Calculated properties

## tetragonal NaTl2MnCl6 (I4/m)
hybrid DFT (HSE06) results
calculated gap between the highest occupied and lowest unoccupied levels: 1.878 eV
maximum atom-resolved spin moment: 3.829 Bohr magnetons